LiGaC4N4 in P-43m, no. 215
functional: PET-OMAD-S+D3(BJ) (machine-learned potential)
longitudinal wave velocity of the polycrystalline aggregate: 4.739 km/s
transverse wave speed cT in a polycrystalline solid: 1.179 km/s
θD from the mean sound velocity: 147.0 K

Pt2PdFe9 in P4/mmm, -0.5% uniaxial strain along [001]
functional: PBEsol
total magnetic moment per atom: 2.07 Bohr magnetons per atom

MgScNO in Pbcm, no. 57, under an applied pressure of 4.5 GPa
functional: PBEsol
remark: doubtful
hole conductivity effective mass (directional harmonic mean): 0.480 m0

ordered Cs0.25Rb0.75GdS2 in R-3m, no. 166
functional: PBEsol
average volume per atom: 27.5 A^3/atom

Ge3Si in P21/m, +2% biaxial strain in the (001) plane
functional: LDA
calculated energy band gap: 0.00 eV

MgCdHg4Se2Te4 in C2, no. 5
functional: HSE06
conduction-band effective mass: 0.32 m0

HfSn2S4Se2 in C2/m
functional: HSEsol
calculated energy band gap: 1.18 eV

ordered Mg0.25Cd0.25Zn0.25Hg0.25Te in Pmm2, no. 25
functional: r2SCAN
conduction-band effective mass: 0.10 m0

CdHgZn2Te4 in Aem2, Cm order with 62% unlike pairs
functional: Stillinger-Weber (force field)
average volume per atom: 31.0 A^3/atom

Ti2TaRh in Ama2
functional: r2SCAN
ΔHf: -0.42 eV/atom

TaWIrNi5 intermetallic in Amm2, no. 38
functional: LDA
electronic density of states near the Fermi level (within about 0.2 eV): 0.694 states/eV per atom

lithium magnesium platinum silicide LiMgPt3Si in R3m, no. 160
functional: PBEsol
ΔHf: -0.78 eV/atom

CdZn7Te8 in P3m1
functional: MACE-MPA-0 (machine-learned potential)
min. optical phonon freq. at Γ (imag. as negative): 18.36 cm-1

calcium magnesium gold silicide CaMgAu2Si2 in P-3m1, no. 164
functional: vdW-DF-C09
electronic density of states near the Fermi level (within about 0.2 eV): 0.331 states/eV per atom

MnFeCo3Ni3 intermetallic in P4mm, no. 99, (001)-plane biaxial strain: +3.6%
functional: MEAM (force field)
ΔE vs. the undeformed cell: 20.39 meV/atom
mean in-plane normal stress in the tension-positive convention: 7.601 GPa

Sn3Se2Te4 in P-3m1, no. 164
functional: rVV10
electronic density of states near the Fermi level (within about 0.2 eV): 0.622 states/eV per atom